When NiCuAl (Cmcm, No. 63) (+2.4% (010) biaxial strain) is calculated with DFT (PBEsol), the volume is 11.9 Å³/atom. When Sc₄Ga₂N (I4/mmm, No. 139) is calculated with PET-MAD-S 1.6 (machine-learned potential), the elastic constant C44 is 37.71 GPa and the Poisson's ratio (Hill average) is 0.245. When Mg₄ZnCd₃Hg₄ (P-43m, No. 215) is calculated with MS-PBEl, the formation energy is -0.07 eV/atom. We ran DFT (PBEsol) on In₂Ga₃As₄Sb (R3m, No. 160) and found that its shear modulus (Hill average) is 28.25 GPa, its Young's modulus (Hill average) is 72.79 GPa, its elastic constant C11 is 96.00 GPa, its elastic constant C12 is 39.26 GPa, its elastic constant C13 is 32.93 GPa and its elastic constant C33 is 114.7 GPa. When ordered YCl₁.₅I₁.₅ (P-6, No. 174) is calculated with r2SCAN meta-GGA (remark: doubtful: it relaxed to a cell whose proportions differ from the given one's by over 8%), the formation energy is -2.16 eV/atom. When TaRu₅Si₄ (P4/mmm, No. 123) (+1.5% (110) biaxial strain) is calculated with HSE06 hybrid DFT (remark: doubtful), the energy relative to the unstrained cell is 5.461 meV/atom. We ran PET-MAD-S 1.6+D3(BJ) (machine-learned potential) on NaK₂Rb₂F₅ (C2/m, No. 12) and found that its formation energy is -2.95 eV/atom. We ran HSE06 hybrid DFT on Heusler Co₂FeSi (ε = -3.6% along [001], all other strain components zero) and found that its computed band gap is 0.00 eV. We ran evGW0@r2SCAN on K₂HfI₆ (R-3, No. 148) and found that its computed band gap is 4.40 eV. When VGeAs (I4mm, No. 107) is calculated with PET-OMAD-S (machine-learned potential), the lowest optical phonon at the zone centre (negative if imaginary) is 172.3 cm⁻¹. We ran DFT (PBEsol) on HfNbCu2Si4 (P4mm) and found that its formation energy is -0.54 eV/atom. When Ra₂LaSbO₆ (R-3, No. 148) (+0.75% uniaxial strain parallel to [11-20]) is calculated with DFT (PBEsol), the lattice constant a is 6.152 Å, the lattice constant c is 14.98 Å, the density is 8.165 g/cm³, the mean distance to the nearest neighbour is 2.229 Å, the shortest distance from Ra to its first shell of neighbours is 2.942 Å and the longest distance from Ra to its first shell of neighbours is 3.241 Å. We ran BEEF-vdW on LaCu (Cmcm) and found that its density of states within about 0.2 eV of the Fermi level is 1.011 states/eV per atom and its mean Fermi velocity is 2.645 10⁵ m/s. When FrMnBr₃ (P6₃/mmc, No. 194) is calculated with MGGAC (remark: not the ground state; doubtful), the hole mass (harmonic mean over directions) is 1.555 m_e. We ran HSE06 hybrid DFT on Ge₄SSeTe₂ (R3m, No. 160) and found that its computed band gap is 0.51 eV. We ran r2SCAN meta-GGA on CaWO4 (I41/a) (-0.75% biaxial strain in the (001) plane) and found that its lowest optical phonon at the zone centre (negative if imaginary) is 81.81 cm⁻¹, its mean electronic relative permittivity is 3.626, its long-wavelength refractive index (mean over directions) is 1.904 and its birefringence (extraordinary less ordinary index) is 0.015. When unstrained CaWO4 (scheelite, I41/a) is measured, the electronic permittivity is 3.65 (in the basal plane), the refractive index is 1.918 (at 589 nm) and the size of the birefringence is 0.016 (single crystal, at 589 nm).